DFT results

r²SCAN run on hafnium diboride (P6/mmm), vacancy-mediated migration of iron, at a Hf lattice site with a paired Hf vacancy, rich limits bounded by the pure elements or by spontaneously forming vacancies, no competing compounds included (remark: this method missed its lab check; may not be converged with the cell's size; an upper bound; diffusion in real samples may be far faster) finished: activation energy of diffusion with equilibrium vacancies (Hf-rich) = 9.77 eV, activation energy of diffusion with equilibrium vacancies (B-rich) = 6.56 eV